First-principles data

Y4BS3 in Cmmm, orthorhombic / r²SCAN / ΔEf: -1.89 eV/atom
NbSe2I2 in C2/m / r²SCAN+rVV10 / ΔEf: -0.68 eV/atom
Sc2HfN3 in Immm, orthorhombic / PBEsol / net magnetic moment μ: 0.00 μ_B/atom
Hf3SiN2 in P63/mmc / r²SCAN / crystal density: 11.99 g/cc / energy relative to competing phases: 149 meV atom⁻¹ / atomisation energy per atom: 6.97 eV/atom / DOS(EF): 0.27 per eV per atom
YCu4Si3 in P4/mmm / r²SCAN / bulk modulus: 127 GPa
beta-gallium sesquiselenide / Boltzmann equation in r²SCAN+rVV10 / proportion of κL due to wave-like phonon tunnelling at 300 K (Boltzmann equation, r2SCAN): 1.65 % / r2SCAN Boltzmann-transport lattice thermal conductivity anisotropy (highest/lowest direction) at 300 K: 1.48 / worst-direction phonon thermal conductivity kph at 300 K (Boltzmann transport, r2SCAN): 4.29 W m-1 K-1 / mean relative spectral width of the phonon modes at 300 K from Boltzmann transport theory at the r²SCAN level: 0.94 % / lattice thermal conductivity (κxx + κyy + κzz)/3 at 300 K (r2SCAN, BTE): 5.23 W m-1 K-1 / direction-averaged lattice thermal conductivity κL for 20 nm grains at 300 K from dispersion-corrected r2SCAN: 1.604 W m-1 K-1 [experiment: Ga2Se3 (sphalerite, F-43m): thermal conductivity 0.51 W/(m K) (300 K, lattice part)]
β-Ga2O3 in C2/m / r²SCAN0 / calculated smallest valence-to-conduction band separation at the same k-point: 5.57 eV / crystal density: 6.05 g/cc / energy relative to competing phases: -337 meV atom⁻¹ [experiment: smallest direct gap 4.76 eV (β, monoclinic), density 5.88 g/cm³ (beta)]
GeSiTe3 in P-31m, trigonal / HSE06 / calculated energy gap: 0.00 eV